SrCaMg5Ag [No. 6] by PET-OMat-S (machine-learned potential) (remark: doubtful: the cell and its end members may not have kept one structure) -> energy of mixing from SrCaAg6 and SrCaMg6 in the Pmm2 structure -34.33 meV/atom